Hf3ZrW4Ag4 (I4mm, tetragonal) | r²SCAN | volumetric mass density: 13.81 g/cm³ | mean nearest-neighbour distance: 2.821 Å | length of lattice vector a: 4.675 Å | lattice constant c: 19.73 Å | mean separation ⟨d⟩ between hafnium and its 14 closest neighbors: 3.057 Å | mean separation ⟨d⟩ between zirconium and its 14 closest neighbors: 3.065 Å